rhombohedral As2Ga4InP3 in R3m
functional: MACE-MPA-0 (machine-learned potential)
E_form: -0.34 eV per atom

monoclinic Pt3SSe4Te in Cm
functional: rVV10
E_form: -0.36 eV per atom

tetragonal HfIr2TiY in I-4m2
functional: PBEsol
E_form: -0.75 eV per atom

orthorhombic As3La4Sb in Cmmm
functional: PBEsol
E_form: -1.45 eV per atom

trigonal BrCsO6Pd in P312
functional: MACE-MPA-0+D3(BJ) (machine-learned potential)
E_form: -0.43 eV per atom

trigonal BaCd2LaSn2 in P-3m1
functional: PBEsol
E_form: -0.60 eV per atom

monoclinic Ag3CuNi in Cm
functional: PBEsol
E_form: 0.16 eV per atom

trigonal MoN2Ta3 in P3m1
functional: r²SCAN
E_form: -0.71 eV per atom

HfMo2O in Cmmm
functional: LAK
E_form: -0.71 eV per atom

trigonal Cd8S3SeTe4 in P3m1
functional: LDA
remark: doubtful: it includes the strain energy of another functional's geometry
E_form: -0.45 eV per atom

tetragonal AlCo2Fe8Sn in I4/mmm
functional: PET-OMat-S (machine-learned potential)
E_form: -0.02 eV per atom

orthorhombic Al4Cu2NiRu in Pmmm
functional: PBEsol
E_form: -0.48 eV per atom